First-principles data

H2S on NH2/NH-covered amorphous Si3N4 (4.3 and 4.3 per nm², respectively), molecular adsorbate, areal density 0.86 nm⁻² by HSE06-D3//r2SCAN+rVV10 (remark: not checked against measurements; one small patch, and a learned potential made the glass; the surface is metastable, as it has a lower form) -> adsorption energy, defined as E(adsorbate/surface) − E(surface) − E(free adsorbate) -0.61 eV
elementary step CH3N* + * → CH3* + N* on NbSi2(10-12) with Si termination by harmonic transition-state theory on optB88-vdW//rev-vdW-DF2 (remark: the same calculation in rev-vdW-DF2 missed its lab check on barriers; the surface itself rearranges) -> 200 °C forward rate constant, log10(k/s⁻¹) -4.3, 300 °C forward rate constant, log10(k/s⁻¹) -1.1, 400 °C forward rate constant, log10(k/s⁻¹) 1.1, log10 of the backward rate constant in site⁻¹ s⁻¹ at 300 °C and unit coverages -5.1
clean (100) surface of silicon with p(2×2) ordering of buckled dimers, C atom (bonded to 3 H and B; one of 3 alike) of intact adsorbed BMe3, surface concentration Γ = 0.85 nm⁻² by r2SCAN ΔSCF on r2SCAN+rVV10 geometries (remark: its lab check passed, but had no case like this; at best metastable, as a reacted form is lower) -> binding energy E_b of the carbon 1s level with respect to the vacuum level of the surface without adsorbates (calibrated to one measured line) 287.63 eV
clean molybdenum (110) surface, reaction MoO2Cl2 → MoOCl2* + O* at a full inhibitor layer of butanoic acid (bound by nPrCOOH → C4H7O* + O* + ½ H2; 3.9 per nm²), supercell area of 1.54 nm² by r2SCAN+rVV10 (remark: not checked against measurements; a lower path may exist; the inhibitors move aside, over an unknown barrier; the top may be a constrained point on the way into the layer) -> E_TS relative to the separated reactants -0.36 eV, E_TS(inhibited) − E_TS(uninhibited), each at its best site 4.80 eV
InGaZnO4 with an amorphous structure, O atom (bonded to 4 Zn; 2.58 Å from the defect) at an O vacancy holding one H (charge +1; as H on metal; the missing O was bonded to 1 Ga and 2 Zn; nearest metals Zn at 1.9 Å, Zn at 2.1 Å, Ga at 2.1 Å, Zn at 2.8 Å and In at 3.3 Å) by HSE06 on r2SCAN geometries (remark: such values missed their lab check; a learned potential made the glass; includes a lasting rearrangement of the glass) -> C_Q(¹⁷O) -1.96 MHz
initially bare m-ZrO2(-111) after adsorption of 10.5 HCl/nm², cell area 1.33 nm² by r2SCAN+rVV10 (remark: a rebuilt layer, which a real surface needn't reach) -> mean Bader charge of added Cl bonded to 1 Zr -0.69 e, average Cl–Zr bond length of added Cl bonded to 1 Zr 2.594 angstrom
SiO2 on Si0.75Ge0.25(001) pseudomorphic to Si, O atom (bonded to 1 H at 0.97 Å and 2 Si at 1.73 to 1.89 Å; bonded to the added H; 0.9 Å into the amorphous SiO2 from the interface) at interstitial H (charge +1; 1.4 Å into the amorphous SiO2 from the interface) in a stack by r2SCAN ΔSCF on HSE06 geometries (remark: atoms' shifts narrowly missed their lab check; one small model of the interface; the alloy is an ordered stand-in; a final state kept from drawing electrons into an empty level) -> defect-induced shift in the O 1s binding energy of the same atom 3.48 eV
Cl on O's site in amorphous In-Ga-Zn oxide (In:Ga:Zn = 2:3:1), at an O site originally bonded to Ga at 1.83 Å, In at 2.01 Å, In at 2.33 Å by HSE06 (relaxed in HSE06) (remark: a learned potential made the glass; not checked against measurements; one site in one model; the ion has left its site, so it's more like an interstitial near a neutral vacancy) -> trap depth E_c − E_t (+1/-1) 0.01 eV